First-principles data

* a-InGaZnO (In:Ga:Zn = 1:4:1), Ga atom (bonded to 5 O; 3.57 Å from the defect) at an O vacancy (charge 0; the missing O was bonded to 3 Ga; nearest metals Ga at 1.6 Å, Ga at 1.7 Å, Ga at 2.4 Å, Ga at 2.8 Å and Ga at 3.2 Å): HSE06 on r2SCAN geometries (remark: such values missed their lab check; a learned potential made the glass) ⁷¹Ga quadrupole coupling constant (C_Q) 8.6 MHz
* amorphous indium gallium oxide with an atomic In:Ga ratio of 1:2, Ga atom (neighbours O at 1.84, 1.85, 1.86 and 1.88 Å; nearest metal Ga at 2.87 Å; 2.15 Å from the defect) at an O vacancy (charge +2; the missing O was bonded to 4 Ga; nearest metals Ga at 2.1 Å, Ga at 2.1 Å, Ga at 2.1 Å, Ga at 2.2 Å and Ga at 3.3 Å): HSE06 on r2SCAN geometries (remark: such values missed their lab check; a learned potential made the glass; the sign means little, as η is near 1) ⁷¹Ga quadrupole coupling constant (C_Q) -20.9 MHz, EFG asymmetry parameter η 0.91